First-principles data

r²SCAN+rVV10//rev-vdW-DF2 run on reaction Al(CH3CH(CH2)CH3)3Cl* + Ti(N(CH3)2)2Cl* → Ti(CH3CH(CH2)CH3)(N(CH3)2)2Cl* + Al(CH3CH(CH2)CH3)2Cl* on Al-terminated γ-TiAl(110) (remark: the same calculation in rev-vdW-DF2 missed its lab check; the energy of spin polarization is rev-vdW-DF2's; a lower minimum lies just before the saddle; the slab's lower magnetic state isn't used) finished: barrier height from the separately adsorbed reactants = 1.68 eV
optB88-vdW//rev-vdW-DF2 run on the reaction Ir(Me-amd)* + H* → Ir* + HMe-amd* on Ir(111), HMe-amd: N,N'-dimethylacetamidine, Me-amd: N,N'-dimethylacetamidinate (remark: the same calculation in rev-vdW-DF2 missed its lab check; the saddle is only one stage's, and another may be higher; DFT didn't follow the whole path) finished: barrier height from the separately adsorbed reactants = 1.18 eV
rev-vdW-DF2 run on Al(C2H5)3Cl* + Rh(CO)2* -> Al(C2H5)2Cl* + Rh(C2H5)(CO)2* on Al/Rh-terminated RhAl (110) (remark: this method missed its lab check; only an estimate, as no saddle converged) finished: barrier height from the separately adsorbed reactants = 0.55 eV
r²SCAN+rVV10//rev-vdW-DF2 run on reaction H2O* + F* → HF* + OH* on Mo(110) precovered with 10.7 F per nm², supercell area of 1.12 nm² (remark: the same calculation in rev-vdW-DF2 missed its lab check on clean surfaces' barriers; the layer rearranges into a higher form than its reference, and a lower one may exist; the layer has a lower arrangement that the search missed) finished: barrier height from the separately adsorbed reactants = 0.86 eV
r²SCAN+rVV10//rev-vdW-DF2 run on the reaction tmm* + O* → CH2C(CH)CH2* + OH* on Ru(0001), tmm: trimethylenemethane (remark: the same calculation in rev-vdW-DF2 missed its lab check) finished: barrier height from the separately adsorbed reactants = 1.96 eV
optB88-vdW//rev-vdW-DF2 run on surface reaction Ti(CH3)(NH2)Cl3(ads) + H(ads) → Ti(NH2)Cl3(ads) + CH4(ads) on N/Ti-terminated TiN(100) (remark: the same calculation in rev-vdW-DF2 missed its lab check) finished: barrier height from the separately adsorbed reactants = 1.32 eV
r²SCAN+rVV10//rev-vdW-DF2 run on SiCl* + H* → HCl* + Si* on the mixed cobalt–silicon-terminated (100) surface of CoSi (remark: the same calculation in rev-vdW-DF2 missed its lab check; the slab's lower magnetic state isn't used) finished: barrier height from the separately adsorbed reactants = 1.12 eV
RPBE//rev-vdW-DF2 run on surface reaction of acac ligands with adsorbed HCOOH to adsorbed Hacac and HCOO on Rh(211), Hacac: acetylacetone (enol), acac: acetylacetonate (remark: the saddle has no imaginary mode on a rigid slab; the barrier may be too low, as DFT didn't follow the whole path; the saddle is mainly another motion than the bond's breaking) finished: barrier height from the separately adsorbed reactants = 0.31 eV
RPBE//rev-vdW-DF2 run on reaction Co(iPr-amd)2* + H* → Co(iPr-amd)* + HiPr-amd* on Al/Co-terminated CoAl(110), HiPr-amd: N,N'-diisopropylacetamidine, iPr-amd: N,N'-diisopropylacetamidinate (remark: the program warned about an electronic state) finished: barrier height from the separately adsorbed reactants = 2.61 eV
r²SCAN+rVV10//rev-vdW-DF2 run on Langmuir-Hinshelwood step O* + C5H5* → OH* + cyclo[CCHCHCHCH]* on the (110) facet of W (remark: the same calculation in rev-vdW-DF2 missed its lab check) finished: barrier height from the separately adsorbed reactants = 1.54 eV
optB88-vdW//rev-vdW-DF2 run on surface step NH* + O* → OH* + N* over Si-terminated MoSi2(112) (tetragonal phase) (remark: the same calculation in rev-vdW-DF2 missed its lab check) finished: barrier height from the separately adsorbed reactants = 0.74 eV
r²SCAN+rVV10//rev-vdW-DF2 run on the reaction WF6* + H* → WF5* + HF* on Si-terminated tetragonal WSi2(112) (remark: the same calculation in rev-vdW-DF2 missed its lab check; only an estimate, as no saddle converged; further bonds break past the saddle) finished: barrier height from the separately adsorbed reactants = 1.71 eV
RPBE//rev-vdW-DF2 run on Al(CH3)3* + TiBr4* → Al(CH3)3Br* + TiBr3* step on the (110) surface of Al3Ti with Al termination (remark: the program warned about an electronic state) finished: barrier height from the separately adsorbed reactants = 1.11 eV
RPBE//rev-vdW-DF2 run on CHC + O → C2 + OH reaction with all species adsorbed on Co(0001) finished: barrier height from the separately adsorbed reactants = 1.52 eV
rev-vdW-DF2 run on reaction TiCpCl3* + SiCl3* → TiCpCl2* + SiCl4* on Si-terminated C54-TiSi2(111) (remark: this method missed its lab check; DFT didn't follow the whole path; further bonds break past the saddle) finished: barrier height from the separately adsorbed reactants = 0.56 eV
rev-vdW-DF2 run on surface reaction Si3H8* + Cl* → SiH3SiH2SiH2* + HCl* on the Ru/Si-terminated (110) surface of CsCl-type RuSi (remark: this method missed its lab check; an adsorbate has partly split) finished: barrier height from the separately adsorbed reactants = 1.11 eV